## TiFeB$_{2}$ (No. 14)
OFR2 results
magnetization M: 0.45 μ_B/atom